{"formula": "4H-ZnS", "sg": "P63mc", "case": "-2.25% biaxial strain in the (0001) plane, other dimensions held", "xc": "DFT-PBE", "ΔE vs. the undeformed cell [meV per atom]": 12.56, "direction-averaged in-plane stress σ_ip (positive for tension) [GPa]": -4.227}
{"formula": "BaSc2Si2", "sg": "P4mm, no. 99", "xc": "MS2", "remark": "doubtful: it includes the strain energy of another functional's geometry", "heat of formation [eV atom⁻¹]": -0.37}
{"formula": "Mo2SSe3", "case": "sheet, +4% uniaxial strain along a shortest lattice vector", "xc": "DFT-PBE", "softest optical mode frequency at q = 0 (negative if unstable) [1/cm]": 112.2}
{"formula": "Mn2Sn2O7", "sg": "Fd-3m, no. 227", "xc": "PBE+U", "max. atomic spin moment m_s [Bohr magnetons]": 4.410}